{"formula": "NaAg5", "sg": "P6/mmm", "case": "(0001) face", "xc": "DFT (r2SCAN)", "surface energy [J/m2]": 0.8}
{"formula": "YGa31O48", "sg": "P1", "case": "(01-2) surface", "xc": "DFT (r2SCAN)", "surface energy [J/m2]": 1.3}
{"formula": "Mg13In3", "sg": "P-6m2", "case": "(10-11) face", "xc": "DFT (r2SCAN)", "surface energy [J/m2]": 0.7}
{"formula": "ZrBe8Sn7As12P4", "sg": "P1", "case": "(021) surface", "xc": "DFT (r2SCAN)", "remark": "may be polar", "surface energy [J/m2]": 0.9}
{"formula": "BaSr3Sb2O", "sg": "I4mm", "case": "(101) face", "xc": "r2SCAN+rVV10", "surface energy [J/m2]": 0.8}
{"formula": "Sc6CN2", "sg": "C2/m", "case": "(10-1) surface", "xc": "DFT (r2SCAN)", "surface energy [J/m2]": 1.7}
{"formula": "UPt8", "sg": "I4/mmm", "case": "(211) face", "xc": "DFT (r2SCAN)", "surface energy [J/m2]": 1.8}
{"formula": "Lu2Rh3Ge", "sg": "R-3m", "case": "(20-25) face", "xc": "DFT (r2SCAN)", "surface energy [J/m2]": 1.8}
{"formula": "Na2CdTe2", "sg": "Ibam", "case": "(121) surface", "xc": "DFT (r2SCAN)", "surface energy [J/m2]": 0.3}
{"formula": "Zn3Mn2Ta4O16", "sg": "P1", "case": "(001) face", "xc": "DFT (r2SCAN)", "remark": "may be polar", "surface energy [J/m2]": 1.0}
{"formula": "YTeF", "sg": "Cmcm", "case": "(021) face", "xc": "DFT (r2SCAN)", "surface energy [J/m2]": 0.4}
{"formula": "Ag16Ta15ReO48", "sg": "R-3", "case": "(012) face", "xc": "DFT (r2SCAN)", "surface energy [J/m2]": 1.2}